First-principles data

Calculations on Ni3MoO6 (R3) with r²SCAN+U yield a ΔHf of -1.47 eV atom⁻¹.
Calculations on Rb4AgCuTiF12 (I41md) with r²SCAN+U yield a site magnetic moment (max.) of 0.79 μB, a magnetization of 0.00 T and a magnetic energy difference ΔE = E_other − EFM (lowest-energy other order) of -42 meV per magnetic atom.